Compound; Symmetry; System; Functional; Result
InSbS2; P4/mmm; -; MACE-MPA-0 (machine-learned potential); "shear modulus (Hill average) 11.93 GPa; Young's modulus (Hill average) 33.44 GPa; elastic constant C11 73.43 GPa; elastic constant C12 68.28 GPa; elastic constant C13 27.69 GPa; elastic constant C33 115.6 GPa"
ordered LaTa0.5Nb0.5O4; C2; under biaxial strain of -1.6% in the (100) plane; DFT-PBEsol; volume 13 Å³/atom
MgHfNi4; F-43m; -3.6% biaxial strain in the (001) plane; DFT-PBEsol; volume 12 Å³/atom
TlLu3C; Pm-3m; -; DFT-PBEsol; volume 21 Å³/atom